First-principles data

In2Ga3AlP6 [P-4m2] was studied in WC, where its formation energy equals -0.3 eV/atom.
Within WC, Ba2CaZn3O3S3 [R3] (remark: doubtful: it includes the strain energy of another functional's geometry) is found to have an energy of mixing from BaZnOS and CaZnOS in the P3m1 structure of -4.501 meV/atom.
SnPb3Se3Te [R3m] was studied in GFN1-xTB (tight binding), where its volume equals 29 Å³/atom.
Within DFT-PBEsol, B2Al2N3As [Pmm2] is found to have a lowest optical phonon at the zone centre (negative if imaginary) of -210.7 cm⁻¹.